Crystal & Symmetry & System & Functional & Remark & Result \\
\hline
second intermediate in the aqueous cleavage of the Si-N bond of Si(OH)3-NHSiH3 (a cluster model of silicon nitride) by F⁻ with NH4⁺ & - & 3 further explicit waters, etchant at 1 mol/L, its parts already together, associative path; at this point: adduct & ωB97M-V/SMD//B3LYP-D4 & - & Si(central)–N(leaving) Wiberg index 0.40; IAO partial charge of the central Si 1.90 e; IAO partial charge of the leaving nitrogen atom -0.94 e; Wiberg bond index (WBI) for the new Si-F bond 0.52 \\
reaction Co(CO)3(NO)(g) + 9/4 SiH3Cl(g) → CoSi2(s) + 1/4 SiCl2(g) + 3 CO(g) + 7/4 HCl(g) + NH3(g) + H2O(g) & - & - & rev-vdW-DF2 & this method missed its lab check, putting depositions too far uphill & E_elec(products) − E_elec(reactants) -0.49 eV; ΔrG at 200 °C, pi = 1 bar for every gas -2.58 eV; ΔrG at 300 °C, pi = 1 bar for every gas -3.05 eV; ΔrG at 400 °C, pi = 1 bar for every gas -3.51 eV \\
self-trapped holes (a peroxide at charge +2) in amorphous InGaZnO4 of low density (4.75 g/cm³) & - & on atoms within a few Å of an O site at the top of the valence band, originally bonded to Zn at 2.00 Å, Zn at 2.07 Å, Zn at 2.18 Å, In at 2.20 Å & r²SCAN & a learned potential made the glass; not checked against measurements, and a related check on crystals missed; one site in one model; the holes would rather be in the valence band & transition level ε(+2/0) measured down from the CBM 1.89 eV; transition level ε(+2/0) measured from the VBM -0.39 eV \\
bare C54-phase TiSi2(001) & - & Si atom (bonded to 2 N and 2 C) of intact adsorbed SiMe2(NMe2)2, adsorbed at a surface density of 0.64 × 10¹⁴ per cm² & r²SCAN+rVV10 & the thin slab distorts; the surface is metastable, as it has a lower form & length of the shortest silicon–nitrogen bond 1.73 Å; longest Si–N bond length 1.82 Å; length of the shortest silicon–carbon bond 1.86 Å; longest Si–C bond length 1.88 Å; height relative to the topmost heavy atom of the surface before adsorption 3.6 Å \\
Al3Sc & #221 & L12 structure, in shear on (111) along [11-2], other stresses relaxed & r²SCAN & - & strain along the plane normal under 21% shear 3.7 %; strain along the plane normal under 22.8% shear 4.1 %; strain along the plane normal under 24.5% shear 4.4 % \\
zinc-blende Ge0.5Si0.5 & - & W_{Si}, μi = μi(pure element) for every species & rev-vdW-DF2 with HSE06 band edges & not checked against measurements & energy of defect formation with the Fermi level at the gap centre 3.88 eV; equilibrium charge state for a mid-gap Fermi level 0.00 e \\
hydroxylated monoclinic ZrO2(-111), with 4.5 bridging OH per nm² & - & MoO2Cl2 adsorbed on a full inhibitor layer of ethanol (bound by EtOH + OH* → C2H5O* + H2O; 4.5 per nm²), 1.33 nm² cell & transition-state theory on HSE06-D3(BJ)//r²SCAN+rVV10 & not checked against measurements; with estimated vibrations & Arrhenius activation energy of molecular desorption at 400 °C 2.01 eV; log10 of the molecular desorption rate constant in s⁻¹ at 250 °C -0.7; log10 of the molecular desorption rate constant in s⁻¹ at 400 °C 3.6; log10 of the molecular desorption rate constant in s⁻¹ at 550 °C 6.3 \\
native oxide of tungsten, modeled as amorphous WO3 with 4.1 OH per nm² & - & reaction [C4H12NSi]H* + MoCl5 → [C4H12NSi]MoCl4* + HCl at a full inhibitor layer of bis(dimethylamino)dimethylsilane (bound by SiMe2(NMe2)2 + 2 H* → SiC4H13N* + C2H7N; 2.0 per nm²), 1.46 nm² surface unit cell & r²SCAN+rVV10 & one patch of a glass that a learned potential made; other bonds change too; the reference layer relaxed to a lower form & reacting H-Cl distance at the transition state 1.44 Å; reacting Mo-N distance at the transition state 2.00 Å; reacting N-H distance at the transition state 1.46 Å; reacting Mo-Cl distance at the transition state 2.84 Å \\
aqueous cleavage of the Si-N bond of SiH-NH at a corner of the cage Si4(NH)6, whose other corners bear H (a cluster model of silicon nitride) by acid hydrolysis with H3O⁺ & - & explicit solvation by 3 further H2O, 1 mol dm⁻³ etchant, by an associative mechanism & PBE0-D3(BJ)/SMD//B3LYP-D4 & this method missed its lab check; the change with temperature is unreliable; rough, as its top isn't a saddle; ωB97M-V's Si-N barriers are far below those from measured etch rates & log10(k_Eyring/s⁻¹) per bond at 80 °C with 1 mol/L etchant 11.1; log10(k_Eyring/s⁻¹) per bond at 160 °C with 1 mol/L etchant 11.0 \\
Si(100)-(2×1):H, one H per surface dimer atom & - & reaction Si-H* + SiMe3(NC4H8) → Si-SiMe3* + pyrrolidine (ligand exchange on a hydrogen-ended surface), surface cell area 1.18 nm² & r²SCAN+rVV10 & not checked against measurements & E_ads before reaction (negative = bound) -0.51 eV; reaction energy ΔE, separated reactants → separated products 0.17 eV; pre-desorption reaction energy, from separated reactants to adsorbed products -0.21 eV; energy of desorption of the gaseous product 0.38 eV \\
gaseous CH2ClBr & - & name: bromochloromethane & B2GP-PLYP-D3(BJ)//ωB97X-D3(BJ) & - & ionisation energy (vertical) 10.75 eV; adiabatic IE 10.44 eV \\
rutile TiO2/ZrO2 (101) superlattice & - & 1 and 1 cation planes in turn, stress-free, space group Pc, the ideal rutile cell's axes, single domain at 0 K and fixed strain & r²SCAN+rVV10 with PBEsol's Born charges and ε∞ & this method missed its lab check; the cell is polar, so this may be a frozen ferroelectric's response; undoped rutile TiO2 comes out much too soft & lowest principal static k-value 40.1; intermediate principal static dielectric constant 52.6; largest eigenvalue of the static dielectric tensor 61.7 \\
δ-Pd2Al3 & #164 & (0001) single crystal, transport along [11-20], fully diffuse surface scattering (p = 0) & r²SCAN + a Boltzmann size-effect model & not checked against measurements; its bulk resistivity comes from a calculation that missed its lab check & resistivity of a 5 nm wide square wire at 295 K 30.0 μΩ-cm; resistivity of a 10 nm wide square wire at 295 K 17.9 μΩ-cm; resistivity of a 20 nm wide square wire at 295 K 11.7 μΩ-cm \\
m-HfO2 & - & N_{i}–N_{i} center, -2 charge state, on the oxygen site with 3 hafnium neighbors between 2.04 and 2.14 Å & r²SCAN & - & Bader effective charge of an individual O atom at a distance of 1.5 Å from the defect center -1.29 e; Bader effective charge of an individual Hf atom at a distance of 1.9 Å from the defect center 2.58 e; Bader effective charge of an individual Hf atom at a distance of 2.0 Å from the defect center 2.62 e; Bader effective charge of an individual Hf atom at a distance of 2.3 Å from the defect center 2.60 e; Bader effective charge of an individual O atom at a distance of 2.6 Å from the defect center -1.34 e; Bader effective charge of an individual O atom at a distance of 2.7 Å from the defect center -1.25 e \\
body-centered cubic Nb & - & Pt_{Nb} & GGA-PBEsol & this method makes the host too soft in shear; this method missed its lab check & formation energy relative to the unstrained crystal at -1.5% hydrostatic volume strain -70 meV; formation energy relative to the unstrained crystal at +1.5% hydrostatic volume strain 70 meV; change in defect formation energy at -2% biaxial strain in the (110) plane -30 meV; change in defect formation energy at +2% biaxial strain in the (110) plane 78 meV; change in defect formation energy at -1% strain under uniaxial stress along [100] -16 meV; change in defect formation energy at +1% strain under uniaxial stress along [100] 13 meV \\
reaction HCN* → CN* + H* on Si-terminated ZrSi2(021) (axes c < a < b) & - & - & harmonic transition-state theory on r²SCAN+rVV10//rev-vdW-DF2 & the same calculation in rev-vdW-DF2 missed its lab check on barriers; the surface itself rearranges & log10(k1/s⁻¹), forward step, T = 200 °C 0.8; log10(k1/s⁻¹), forward step, T = 300 °C 3.1; log10(k1/s⁻¹), forward step, T = 400 °C 4.6; log10 of the reverse reaction rate per site in s⁻¹ at unit coverages and 300 °C -0.3; base-10 logarithm of the reactive sticking coefficient at 300 °C 0.0 \\
an isolated pair of neutral Br atoms & - & lowest electronic state found, relative to the separate atoms & scalar-relativistic ωB97M-V & not checked against measurements & interaction energy at a separation of 2.2 Å -2.047 eV \\
Hf0.5Zr0.5O2:Fe (Pca2₁, 18.8% cation-site substitution, 4.69% of O sites vacant for charge balance) & - & zero stress, one Hf13Zr13Fe6O61 SQS supercell, coherent switching, oxygen moving across the cation planes, Pbcm pathway & r²SCAN+rVV10 & an electronic state is unsure & volume per cation at the transition state 32.23 Å³; calculated band gap (at the transition state) 1.34 eV \\
non-crystalline In-Zn oxide of metal composition In:Zn = 1:3 & - & In atom (bonded to 6 O; 3.43 Å from the defect) at interstitial H (charge -1; as H on metal; nearest metals Zn at 1.8 Å, Zn at 1.9 Å, In at 2.1 Å, Zn at 2.9 Å and Zn at 3.0 Å) & LAK on r²SCAN geometries & such values missed their lab check, which had only other elements; a learned potential made the glass; usually not the lowest form at this charge; the sign means little, as η is near 1 & C_Q (e²qQ/h) of ¹¹⁵In 162 MHz \\
β-Si3N4 & - & Fe_{Si}, spin-polarized, total moment 4 μB at charge state 0 and 5 μB at charge state -1 & HSE06 & the spin is unsure; may be a broken-symmetry spin state & acceptor ionization energy (0/-1) 0.74 eV; transition level ε(0/-1) measured down from the CBM 5.03 eV \\
NiO(acac)(a) → NiO(a) + acac(a) on nickel(111) & - & acac: acetylacetonate & optB88-vdW//rev-vdW-DF2 & the same calculation in rev-vdW-DF2 missed its lab check; the saddle has no imaginary mode on a rigid slab; DFT didn't follow the whole path & energy barrier for the surface reaction from the adsorbed initial state 0.86 eV \\
pair of neutral Li and Ti atoms in vacuum & - & sign convention: + for a positive Ti end, state: lowest found & scalar-relativistic r²SCAN & - & μ at 0.7 Å separation 3.12 D; μ at 0.8 Å separation 3.13 D; μ at 0.9 Å separation 2.90 D; μ at 1 Å separation 2.51 D; μ at 1.1 Å separation 2.16 D; μ at 1.2 Å separation 1.56 D \\
amorphous Al2O3 with 7.2 OH per nm² & - & reaction O-H* + MoO2Cl2 → O-MoO2Cl* + HCl at a full inhibitor layer of pivalic acid (bound by tBuCOOH + OH* → C5H9O2* + H2O; 3.6 per nm²), less one molecule per cell,, 1.11 nm² cell & HSE06-D3(BJ)//r²SCAN+rVV10 & not checked against measurements; one patch of a glass that a learned potential made; the slab has a lower form & overall reaction energy, separated reactants to separated products -0.33 eV \\
adsorbate-free Pt(111) & - & O atom (in O3Ru; bonded to Ru) of the adsorbed product of the step RuO4 → RuO3* + O*, adsorbed at a surface density of 0.94 × 10¹⁴ per cm² & r²SCAN ΔSCF on r²SCAN+rVV10 geometries & not checked against measurements; the program warned about the relaxation's electronic state; the product may have lower forms & O 1s binding energy shift relative to O bonded to Ru in gas-phase RuO4 (work function of the adsorbate-free surface added) -4.24 eV; initial-state component of the O 1s binding energy shift with respect to O bound to Ru in gaseous RuO4, vacuum-referenced by adding the adsorbate-free surface's work function -0.63 eV; electronic relaxation part of the work-function-corrected oxygen 1s XPS shift vs. O attached to Ru in RuO4 vapour (Φ of the adsorbate-free surface added) -3.61 eV \\
gaseous hmds & - & name: bis(trimethylsilyl)aminyl radical & ωB97M-V//ωB97X-D3(BJ) & - & adiabatic electron affinity EA_ad 2.60 eV \\
single Ni atom on freestanding 1H-MoS2 monolayer with two adjacent S vacancies in the top S layer & - & - & r²SCAN+rVV10 & this method missed its lab check; the top is a crossing of two electronic states & transition-state energy relative to the isolated atom, for passage through the sheet -1.24 eV; energy at the through-sheet saddle point with respect to bulk nickel 3.61 eV; ΔETS for passing through the sheet (ref. adatom on pristine sheet) 2.04 eV \\
grain boundary diffusion of Ag along the Σ5 (310)[001] symmetric tilt grain boundary in fcc Cu & - & - & RPBE & the same calculation in r2SCAN missed its lab check & substitutional Ag energy relative to the most stable Ag site there 0.00 eV; energy difference between the substitutional Ag–vacancy pair on Cu sites and the most stable state of Ag there 0.47 eV; Ag interstitial(cy) energy relative to the Ag ground-state configuration there 0.23 eV \\
gas-phase reaction ZnH(nPr) → ZnH + nPr & - & - & PBE0-D3(BJ) & the same calculation in ωB97M-V missed its lab check & bond dissociation energy at 298 K (as an enthalpy) 271.5 kJ/mol; ΔS_rxn at 298 K and 1 bar 159 J/(mol K) \\
gas-phase dissociative electron attachment e⁻ + HNEt2 → CH3CHNHCH2CH3 + H⁻ & - & parent molecule: diethylamine & B2GP-PLYP-D3(BJ)//ωB97X-D3(BJ) & not checked against measurements & thermochemical threshold at 0 K 3.27 eV \\
diamond-cubic Ge & Fd-3m & V on Ge's site, charge -1, 2 unpaired electrons, no free-carrier scattering, 1e20 defects/cm³ & PBEsol (partly with r²SCAN force constants) + T-matrix and Boltzmann transport & the same calculation in r2SCAN missed its lab check on dopants that give free carriers; leaves out scattering by the defect's spin or reorientation; from a small supercell, whose images affect the defect strongly; the host's gap nearly or wholly closes in this functional & lattice thermal conductivity at room temperature with defect scattering from the mass difference only 48.7 W m-1 K-1; lattice thermal conductivity at room temperature with defect scattering from force-constant changes only 29.9 W m-1 K-1 \\
stepped Ir(211) slab with one Ga-for-Ir substitution in its topmost atomic plane & - & - & RPBE on rescaled rev-vdW-DF2 geometries & the same calculation in rev-vdW-DF2 missed its lab check on pure metals & substitutional impurity formation energy (μ_Ga set by gaseous GaH3 minus 3/2 H2, μ_Ir by bulk solid Ir) -2.93 eV; ΔE_seg (this site minus the equivalent site at 4.6 Å depth) -1.60 eV \\
reaction Ru(Me-amd)2(CO)2(g) + 4 O2(g) → Ru(s) + 4 CO2(g) + 4 HCN(g) + 2 CO(g) + 7 H2(g) & - & Me-amd: N,N'-dimethylacetamidinate & ωB97M-V with measured sublimation enthalpies & this method missed its lab check & ΔH(298 K) of reaction -9.86 eV \\